Simulation summary

[HSE06 on r²SCAN geometries] In-Ga-Zn oxide (amorphous, 3:1:2 metal atomic ratio), O atom (bonded to 2 In and 2 Zn; 3.49 Å from the defect) at an O vacancy (charge +2; the missing O was bonded to 3 In; nearest metals In at 2.5 Å, In at 2.6 Å, In at 3.0 Å, Zn at 3.2 Å and Zn at 3.4 Å) (remark: such values missed their lab check; a learned potential made the glass): C_Q(¹⁷O) = 2.12 MHz
[HSE06] gallium vacancy near the interface of Al₂O₃ with the (110) surface of In₀.₅Ga₀.₅As, interface 1 (Al₂O₃ on the upper (110) face of In₀.₅Ga₀.₅As), 1.0 Å into In₀.₅Ga₀.₅As, bonded to 3 As + 1 O (remark: one site in one model; one charge is only metastable; includes a wider rearrangement of the stack; the carrier is trapped on other atoms nearby; this method missed its lab check; includes rebonding): mass-weighted displacement ΔQ between charge states -2 and -3 = 9.1 amu^½ Å
[rev-vdW-DF2] N₂O(ads) → NO(ads) + N(ads) on Mo(110) at a Cl precoverage of 8.9 nm⁻², periodic surface cell of 1.12 square nanometres (remark: the layer rearranges into a higher form than its reference, and a lower one may exist): nitrogen–nitrogen distance in the transition structure (bond being broken) = 1.85 angstrom, ν‡ (magnitude of the imaginary frequency, fixed slab) = 245 cm^-1, net Bader charge of the adsorbate at the transition state = -1.38 e, ZPE correction to the forward barrier = -0.05 eV
[ωB97M-V//ωB97X-D3(BJ)] protonolysis reaction BCl₂CH₃(g) + HCl(g) → BCl₃(g) + CH₄(g): enthalpy change of the reaction at 298 K = -59.5 kJ/mol, free enthalpy of reaction Δ_rG at 100 °C and 1 bar = -52.6 kJ/mol, free enthalpy of reaction Δ_rG at 200 °C and 1 bar = -50.9 kJ/mol, free enthalpy of reaction Δ_rG at 300 °C and 1 bar = -49.1 kJ/mol, free enthalpy of reaction Δ_rG at 400 °C and 1 bar = -47.3 kJ/mol